compound, space group, theory, C44 [GPa], Poisson's ratio (Hill), longitudinal acoustic velocity (polycrystalline average) [km/s], polycrystalline shear wave velocity [km/s], Θ_D (elastic) [K]
rhombohedral Pb6SnSe7, R-3m, DFT-PBEsol, 48.56, 0.261, 3.418, 1.944, 211.7